Calculated properties

Oxygen-site carbon in baddeleyite-type HfO2 (on the O site with 3 Hf neighbours at a mean 2.08 Å, net spin 1 μB at charge +1 and 0 μB at charge 0, in a metastable form at charge 0) was studied in HISS (remark: it has rearranged away from the named sites; one charge is never the lowest (negative U); such values missed their lab check), where its emission width at 0 K (electron capture at charge +1) equals 0.42 eV.